{"formula": "Co2Ga2Se5", "sg": "P-3m1", "case": "at 4.5 GPa", "xc": "optB88-vdW", "net magnetization [μ_B/atom]": 0.22}
{"formula": "Mg1 Mn6 Se5 Te2", "sg": "R3m", "xc": "r2SCAN meta-GGA", "net magnetization [μ_B/atom]": 2.14}
{"formula": "Al1 Fe3 Ge2", "sg": "P6/mmm", "case": "ferromagnetic (0001) sheets with alternating magnetization", "xc": "DFT (PBEsol)", "net magnetization [μ_B/atom]": 0.00}
{"formula": "Fe11 Mn1 Ni2 Pd2 Pt4", "sg": "I4mm", "xc": "BEEF-vdW", "net magnetization [μ_B/atom]": 1.74}
{"formula": "Ag1 Te2 Tm1", "sg": "R-3m", "xc": "optB86b-vdW+U+SOC", "net magnetization [μ_B/atom]": 0.38}
{"formula": "Co1 Fe2 Mn1 Ni1", "sg": "Fmm2", "case": "ε_[010] = -1%, uniaxial", "xc": "vdW-DF2", "net magnetization [μ_B/atom]": 1.36}
{"formula": "TiMnCo4", "sg": "F-43m", "xc": "DFT-LDA", "net magnetization [μ_B/atom]": 1.30}
{"formula": "Cs2 F6 Mn1", "sg": "P-3m1", "xc": "HSE06 hybrid DFT", "net magnetization [μ_B/atom]": 0.33}
{"formula": "Mg4 O5 V1", "sg": "I4/m", "case": "uud spin arrangement", "xc": "PBEsol+SOC", "net magnetization [μ_B/atom]": 0.10}
{"formula": "Cl2 Cr1 F1", "sg": "Immm", "case": "(001) biaxial strain, ε = +2%", "xc": "r2SCAN+rVV10+SOC", "net magnetization [μ_B/atom]": 0.75}
{"formula": "V2Re2S3Te5", "sg": "P3m1", "case": "on the lattice of Mo2Re2S3Te5", "xc": "r2SCAN+rVV10", "remark": "doubtful", "net magnetization [μ_B/atom]": 0.24}
{"formula": "Mn2Co3PtNi2", "sg": "Pmm2", "xc": "DFT (PBEsol)", "net magnetization [μ_B/atom]": 0.87}
{"formula": "ErOF", "sg": "R-3m", "xc": "r2SCAN+D3(BJ)", "net magnetization [μ_B/atom]": 1.00}
{"formula": "Co1 Pd5", "sg": "Cmmm", "xc": "DFT (PBEsol)", "net magnetization [μ_B/atom]": 0.61}
{"formula": "Mn1 Sc1 Se3", "sg": "Pnma", "xc": "HSE06 hybrid DFT", "net magnetization [μ_B/atom]": 0.80}
{"formula": "Mn1 O8 Pb1 Sb2", "sg": "Cmmm", "case": "at the lattice parameters of MnSnSb2O8", "xc": "rMS-RPBEl", "net magnetization [μ_B/atom]": 0.39}
{"formula": "AuCu3-type USn3", "xc": "rVV10", "remark": "not the ground state; doubtful", "net magnetization [μ_B/atom]": 0.52}
{"formula": "Ba3 Fe2 Nb1 S9", "sg": "P-3m1", "case": "under 2 GPa", "xc": "AM05", "net magnetization [μ_B/atom]": 0.48}
{"formula": "MoNi7", "sg": "Fm-3m", "xc": "LDA (VWN)", "net magnetization [μ_B/atom]": 0.00}
{"formula": "Mg3 Tm1", "sg": "Pm-3m", "case": "at the lattice parameters of TmIn3", "xc": "r2SCAN meta-GGA", "net magnetization [μ_B/atom]": 0.38}
{"formula": "B2 Fe3", "sg": "P4/mbm", "case": "under 3 GPa", "xc": "DFT-LDA", "net magnetization [μ_B/atom]": 0.96}
{"formula": "Al2 Co1 Hf2 Ir2 Ni1", "sg": "P-4m2", "xc": "r2SCAN+SOC", "net magnetization [μ_B/atom]": 0.15}
{"formula": "Ag1 Cr1 P2 S6", "sg": "P2/c", "case": "ε_[001] = +2.4%, uniaxial", "xc": "rev-vdW-DF2", "remark": "not the ground state", "net magnetization [μ_B/atom]": 0.30}
{"formula": "C8 Cr1 Ta4 W1 Zr2", "sg": "P-1", "xc": "HSE06 hybrid DFT", "net magnetization [μ_B/atom]": 0.14}